| formula | case | method | remark | electron Schottky barrier height with polarization pointing away from the interface [eV] | electron Schottky barrier height with polarization pointing toward the interface [eV] | hole barrier height for polarization directed away from the interface [eV] | p-type SBH (polarization into the interface) [eV] |
|---|---|---|---|---|---|---|---|
| a shorted capacitor of polar (Pca21) Hf0.5Zr0.5O2 (001) between Mo(110) electrodes | 8 cation planes thick, ordered alloy, bcc Mo strained to fit the film, abrupt single-domain model, polarization counted from cubic fluorite, with Mo in place of all the outermost cations and 1 O added for each outermost cation at its top interface, polarized away from the top interface | spin-polarized r2SCAN+rVV10 on geometries relaxed without spin | the same calculation in HSE06 missed its lab check; sensitive to spin; the film became distorted at an interface | 2.88 | 1.41 | 1.74 | 3.21 |
| short-circuited Ru/wz-Al0.67Sc0.33N/Ru heterostructure with all layers (0001)-oriented | 8 cation planes thick, ordered alloy with zigzag chains of the rarer cation, hcp Ru strained to fit the film, abrupt single-domain model, with 1/3 N added for each outermost cation at its top interface, polarized toward the top interface | PBEsol on r2SCAN+rVV10 geometries | the same calculation in HSE06 missed its lab check | 1.11 | 1.60 | 1.73 | 1.24 |
| w-AlN(0001) capacitor (Cr(111) electrodes, shorted, V = 0) | t_FE = 8 cation layers, Cr (bcc) strained to the FE, abrupt interfaces, single domain | RPBE on r2SCAN+rVV10 geometries | the same calculation in HSE06 missed its lab check; an electrode reconstructed | 1.85 | 2.26 | 2.50 | 2.09 |
| shorted metal-ferroelectric-metal structure of Pca2_1 HfO2(001) with Ti-terminated TiN(111) as top and bottom electrodes | 8 cation planes thick, rock-salt TiN strained to fit the film, abrupt single-domain model, polarization counted from cubic fluorite, with 1/2 O added for each outermost cation at its top interface, polarized away from the top interface | RPBE on r2SCAN+rVV10 geometries | the same calculation in HSE06 missed its lab check | 0.93 | 1.25 | 3.66 | 3.33 |
| a shorted capacitor of polar (Pca21) Hf0.5Zr0.5O2 (001) between W(110) electrodes | 8 cation planes thick, ordered alloy, bcc W strained to fit the film, abrupt single-domain model, polarization counted from cubic fluorite, with Mo in place of all the outermost cations and 1 O added for each outermost cation at its top interface, polarized toward the top interface | PBEsol with a finer k-mesh on r2SCAN+rVV10 geometries | the same calculation in HSE06 missed its lab check | 1.33 | 1.89 | 2.73 | 2.17 |
| FE Hf0.5Zr0.5O2(111) (Pca2_1) between (111)-oriented rhodium plates with no voltage across them | 6 cation planes thick, ordered alloy, fcc Rh strained to fit the film, abrupt single-domain model, polarization counted from cubic fluorite, with 1/2 H added for each outermost cation at its top interface, polarized toward the top interface | PBEsol with a finer k-mesh on r2SCAN+rVV10 geometries | the same calculation in HSE06 missed its lab check | 1.80 | 1.87 | 2.22 | 2.15 |
| zero-bias junction of w-Al0.67Sc0.33N(0001) with Ti-terminated TiN(111) on both sides | 8 cation monolayers, minority cation in zigzag chains, rock-salt TiN adapted to the film's in-plane lattice, sharp single-domain model, top contact with its interfacial metal plane replaced by Ta, polarization pointing from the top interface toward the bottom | RPBE on r2SCAN+rVV10 geometries | the same calculation in HSE06 missed its lab check; the electrode is strained by up to 5.6%; an electrode reconstructed | 0.60 | 1.56 | 2.44 | 1.49 |
| a shorted capacitor of polar (Pca21) ZrO2 (111) between Ru(0001) electrodes | 6 cation planes thick, hcp Ru strained to fit the film, abrupt single-domain model, polarization counted from cubic fluorite, with 1 O added for each outermost cation at its top interface, polarized toward the top interface | PBEsol on r2SCAN+rVV10 geometries | the same calculation in HSE06 missed its lab check | 1.39 | 1.82 | 2.43 | 2.00 |
| a shorted capacitor of polar (Pca21) Hf0.5Zr0.5O2 (111) between Ru(0001) electrodes | 6 cation planes thick, ordered alloy, hcp Ru strained to fit the film, abrupt single-domain model, polarization counted from cubic fluorite, with Mg in place of all the outermost cations and 1 O removed for each outermost cation at its top interface, polarized away from the top interface | PBEsol on r2SCAN+rVV10 geometries | the same calculation in HSE06 missed its lab check | 2.55 | 1.68 | 1.45 | 2.31 |
| FE HfO2(111) (Pca2_1) between (111)-oriented palladium plates with no voltage across them | 6-cation-layer monodomain film, abrupt interfaces, face-centered cubic palladium strained to match, cubic fluorite as the polarization reference | HSE06 band edges on the r2SCAN+rVV10 line-up | this method missed its lab check | 3.07 | 2.90 | 3.04 | 3.21 |
| w-Al0.67Sc0.33N(0001) capacitor (Mo(110) electrodes, shorted, V = 0) | 8 cation planes thick, ordered alloy with zigzag chains of the rarer cation, bcc Mo strained to fit the film, abrupt single-domain model, with Hf in place of all the outermost cations at its top interface, polarized away from the top interface | TASK on r2SCAN+rVV10 geometries | the same calculation in HSE06 missed its lab check | 1.23 | 1.79 | 2.73 | 2.17 |
| polar Pca2_1 HfO2(001) slab between the (110) faces of two molybdenum electrodes shorted together | 8 cation planes thick, bcc Mo strained to fit the film, abrupt single-domain model, polarization counted from cubic fluorite, with 1/2 O added and 1/2 H added for each outermost cation at its top interface, polarized toward the top interface | RPBE on r2SCAN+rVV10 geometries | the same calculation in HSE06 missed its lab check | 1.71 | 1.61 | 2.84 | 2.94 |
| TiC(001)/P4mm-PbZr0.5Ti0.5O3(001)/TiC(001) capacitor under short-circuit boundary conditions | 16 cation planes thick, ending in (Zr,Ti)O2 below and PbO above, ordered alloy, rock-salt TiC strained to fit the film, abrupt single-domain model, polarized away from the top interface | LDA on r2SCAN+rVV10 geometries | the same calculation in HSE06 missed its lab check; the electrode is strained by up to 7.7%; carriers spilled into the film in r2SCAN+rVV10, so barriers and fields reflect a pinned band edge, not the interface | 1.26 | -0.16 | 1.11 | 2.53 |
| w-Al0.86Sc0.14N(0001) capacitor (Ni(111) electrodes, shorted, V = 0) | 8 cation layers, ordered zigzag chains of the minority cation, mismatch taken up by straining the fcc Ni, abrupt interfaces, no domain walls | LDA on r2SCAN+rVV10 geometries | the same calculation in HSE06 missed its lab check | 1.70 | 1.93 | 1.66 | 1.43 |
| FE Hf0.5Zr0.5O2(111) (Pca2_1) between (111)-oriented iridium plates with no voltage across them | 6 cation planes thick, ordered alloy, fcc Ir strained to fit the film, abrupt single-domain model, polarization counted from cubic fluorite, with 1/2 O added and 1/2 H added for each outermost cation at its top interface, polarized away from the top interface | TASK on r2SCAN+rVV10 geometries | the same calculation in HSE06 missed its lab check | 3.09 | 2.76 | 2.24 | 2.56 |
| tetragonal PbTiO3(001) film (space group P4mm) between two short-circuited RuO2-terminated SrRuO3(001) electrodes | 17 cation planes, terminated by PbO, cubic perovskite SrRuO3 electrode lattice-matched to the film by strain, abrupt single-domain supercell, the film's outermost cations at the top interface exchanged entirely for Ca, polarized away from that Ca-substituted interface | r2SCAN+rVV10 | the same calculation in HSE06 missed its lab check; sensitive to spin; a band edge is near the Fermi level in r2SCAN+rVV10, so carriers may spill into the film | 1.54 | 0.12 | 0.42 | 1.84 |